Within r²SCAN+D3(BJ)-ATM+SOC, a neutral tungsten monovacancy (site 2 of 7) in W7TaN8 (Pm) (calculated in a cell of 32 atoms) is found to have a N(E) within ~0.4 eV of EF of 0.379 states/eV per atom. Within GGA-PBE, neutral boron at an interstitial site in Pt (Fm-3m) (calculated in a cell of 27 atoms) (remark: doubtful) is found to have a N(E) within ~0.4 eV of EF of 1.345 states/eV per atom. A neutral titanium monovacancy in ZrTiCN (P4/mmm) (calculated in a cell of 32 atoms) was studied in GGA-PBEsol, where its N(E) within ~0.4 eV of EF equals 0.243 states/eV per atom. Within GGA-PBEsol, gallium-site zinc in AlGaNAs (P3m1) (with 25% zinc) is found to have a N(E) within ~0.4 eV of EF of 0.137 states/eV per atom. Within GGA-PBE, tin-site arsenic (next to 1 Si and 3 Sn) in SnSi2 (C2/m) (with 12.5% arsenic) is found to have a N(E) within ~0.4 eV of EF of 0.183 states/eV per atom. Within SCAN, a substitutional antimony atom in beta-tin Si (I4_1/amd) (1 out of 48) is found to have a N(E) within ~0.4 eV of EF of 0.359 states/eV per atom. In3BN4 (P-43m) was studied in GGA-PBE (remark: doubtful), where its N(E) within ~0.4 eV of EF equals 0.023 states/eV per atom. Strontium-site barium in TlSr (P4/mmm) (biaxial ε∥ = +2.4% on (001), doping level 1/16) was studied in GGA-PBE, where its N(E) within ~0.4 eV of EF equals 0.578 states/eV per atom. Arsenic-site silicon (site 4 of 4) in Ga2NAs (Cm) (with 25% silicon) was studied in r²SCAN+rVV10, where its N(E) within ~0.4 eV of EF equals 0.110 states/eV per atom. Bi substituting for Se (next to 2 Hf and 1 Ta) in a sheet of HfTaSe4 (12.5% Bi) was studied in GGA-PBE, where its N(E) within ~0.4 eV of EF equals 0.406 states/eV per atom. ThCr2Si2-type Pd2LaAs2 was studied in r²SCAN+rVV10, where its N(E) within ~0.4 eV of EF equals 0.328 states/eV per atom. A neutral Al-on-Ga antisite in GaAl3N3P (P3m1) (32-atom cell) was studied in r²SCAN, where its N(E) within ~0.4 eV of EF equals 0.053 states/eV per atom.